First-principles data

DFT-r2SCAN gives tetragonal Pt2PdEr (space group P4/mmm) a density of 16.39 g/cm3, an energy relative to the most stable decomposition products of -4 meV atom⁻¹ and a N(EF) of 0.68 per eV per atom.
r2SCAN+rVV10 gives orthorhombic La3Ge5 (space group Fdd2) a density of 6.54 g/cm3, an energy relative to the most stable decomposition products of -16 meV atom⁻¹, a cohesive energy of 5.00 eV per atom and a N(EF) of 0.50 per eV per atom.
r2SCAN+rVV10 predicts that rhombohedral Ca3K2O4 (space group R-3m) has a density of 2.58 g/cm3, a cohesive energy of 4.69 eV per atom and a N(EF) of 0.338 per eV per atom.
DFT-r2SCAN gives orthorhombic RhNiCr (space group Pmma) a density of 9.45 g/cm3, an energy relative to the most stable decomposition products of 38 meV atom⁻¹, a cohesive energy of 4.59 eV per atom and a N(EF) of 1.03 per eV per atom.
r2SCAN+rVV10 gives triclinic Sn2Hf3K4S10 (space group P-1) a density of 4.33 g/cm3, an energy relative to the most stable decomposition products of 7 meV atom⁻¹ and a cohesive energy of 4.73 eV per atom.
DFT-r2SCAN predicts that orthorhombic AgMn2Li4As3 (space group Imm2) has a density of 4.59 g/cm3, an energy relative to the most stable decomposition products of 11 meV atom⁻¹ and a cohesive energy of 3.03 eV per atom.
r2SCAN+U+rVV10 gives monoclinic PdFeOCl3 (space group C2/m) a density of 3.94 g/cm3 and an energy relative to the most stable decomposition products of 78 meV atom⁻¹.
DFT-r2SCAN gives tetragonal Ni2EuGe2 (space group I4/mmm) a density of 8.16 g/cm3, an energy relative to the most stable decomposition products of -33 meV atom⁻¹, a cohesive energy of 4.45 eV per atom and a N(EF) of 0.84 per eV per atom.
optB88-vdW gives trigonal CaSrBaBr6 (space group P312) a density of 3.63 g/cm3.
DFT-PBE predicts that hexagonal Ni3MoB4 (space group P6_3/m) has a density of 7.46 g/cm3, an energy relative to the most stable decomposition products of 25 meV atom⁻¹, a cohesive energy of 6.02 eV per atom and a N(EF) of 0.45 per eV per atom.
r2SCAN+U predicts that orthorhombic FeRb2O3 (space group Fmmm) has a density of 3.70 g/cm3 and an energy relative to the most stable decomposition products of 91 meV atom⁻¹.
DFT-r2SCAN predicts that orthorhombic HfCuKS3 (space group Cmcm) has a density of 4.89 g/cm3, an energy relative to the most stable decomposition products of -74 meV atom⁻¹ and a cohesive energy of 4.81 eV per atom.
r2SCAN+rVV10 gives rhombohedral CsAsF6 (caesium hexafluoroarsenate) (space group R-3m) a density of 4.00 g/cm3, an energy relative to the most stable decomposition products of 7 meV atom⁻¹ and a cohesive energy of 3.85 eV per atom.
r2SCAN+rVV10 predicts that trigonal BeHF (space group P3_2) has a density of 1.73 g/cm3 and a cohesive energy of 4.12 eV per atom.
r2SCAN+rVV10 gives orthorhombic Li3InCl6 (lithium hexachloroindate) (space group Fmmm) a density of 2.82 g/cm3, an energy relative to the most stable decomposition products of 13 meV atom⁻¹ and a cohesive energy of 3.39 eV per atom.
DFT-r2SCAN gives trigonal CoBaNaC2 (space group P3m1) a density of 3.90 g/cm3, an energy relative to the most stable decomposition products of 117 meV atom⁻¹, a cohesive energy of 4.57 eV per atom and a N(EF) of 0.10 per eV per atom.
DFT-PBE predicts that rhombohedral Sc4Sr3O9 (space group R3) has a density of 4.36 g/cm3, an energy relative to the most stable decomposition products of 16 meV atom⁻¹ and a cohesive energy of 6.33 eV per atom.
DFT-r2SCAN predicts that rhombohedral Be4Ir3 (space group R-3) has a density of 13.83 g/cm3, an energy relative to the most stable decomposition products of 26 meV atom⁻¹, a cohesive energy of 5.79 eV per atom and a N(EF) of 0.23 per eV per atom.
DFT-r2SCAN gives antifluorite sodium monosulfide a density of 1.88 g/cm3, an energy relative to the most stable decomposition products of -602 meV atom⁻¹ and a cohesive energy of 2.98 eV per atom. As measured, it has a density of 1.856 g/cm³ (C1) and a cohesive energy of 204.7 kcal/mol (experimental atomization energy per formula unit).
DFT-PBE predicts that orthorhombic NaOH (caustic soda) (space group Fddd) has a density of 1.81 g/cm3, an energy relative to the most stable decomposition products of 33 meV atom⁻¹ and a cohesive energy of 3.45 eV per atom. Measurements on NaOH (Cmcm) find a density of 2.03 g/cm³ and a cohesive energy of 999.75 kJ/mol (enthalpy of atomisation at 298.15 K).
r2SCAN+U predicts that Bi2NiTiO6 (space group Pc) has a density of 8.22 g/cm3 and an energy relative to the most stable decomposition products of 24 meV atom⁻¹.
r2SCAN+U predicts that orthorhombic Tc2MnBaO6 (space group Pmc2_1) has a density of 6.63 g/cm3 and an energy relative to the most stable decomposition products of 110 meV atom⁻¹.
DFT-r2SCAN gives tetragonal CoMnLaGe2 (space group P4/nmm) a density of 7.15 g/cm3, an energy relative to the most stable decomposition products of -11 meV atom⁻¹, a cohesive energy of 4.53 eV per atom and a N(EF) of 0.49 per eV per atom.
DFT-r2SCAN predicts that orthorhombic WYN3 (space group Ama2) has a density of 8.68 g/cm3, an energy relative to the most stable decomposition products of 39 meV atom⁻¹ and a cohesive energy of 6.46 eV per atom.